Computed values

Crystal, Symmetry, System, Functional, Remark, Bulk modulus [GPa], lab value
Ag1 Na1 O4 P1 Tl1, I4̄, -, MACE-MPA-0 (machine-learned potential), -, 54, -
molybdenum disulfide (MoS₂), R3̄m, cell parameters taken from NbS₂, GFN1-xTB (tight binding), -, 82, unstrained MoS2 (P63/mmc): bulk modulus 53.4 GPa
Lu2ScInN, P4/mmm, on the lattice of Y2ScInN, r²SCAN, -, 81, -
Hf1 Se1 Te3 W1, Pm, -, r2SCAN+rVV10, -, 33, -
Ag2 Hg1 S4 Si1, Pmn2₁, -, MACE-MPA-0 (machine-learned potential), -, 50, -
Ag1 B1 Ge1 S4, I4̄, -, r²SCAN, -, 58, -
P1 Sc2 Se1, Pmmn, -, HSE06, -, 95, -
MnAu3, I4/mmm, -, r²SCAN, not the ground state, 139, -
Au1 Mo3, Pm3̄n, -, HSE06, -, 271, -
Al2 Mg1 N1, P6₃/mmc, -, SevenNet-0 (machine-learned potential), doubtful: it relaxed to a cell whose proportions differ from the given one's by over 8%, 83, -
Cd1 Se2 Zn1, R3m, -, PBEsol, -, 57, -
In5 La4 S13, Pbam, -, PBEsol, -, 72, -